Computed values

When the etch step CF4(g) → CF3 (on 3 Ta) + F (on 3 Ta) (CF4 breaking its C-F bond) on θ-TaN(0001) with Ta as the outermost layer, clean (0.89 nm² cell) is calculated with RPBE//r²SCAN+rVV10 (remark: not checked against measurements; its electronic state is in doubt; the surface is metastable, as it has a lower form), the energy of adsorption before the reaction step (negative if bound) is 0.12 eV and the reaction energy relative to the separated reactants is -1.75 eV.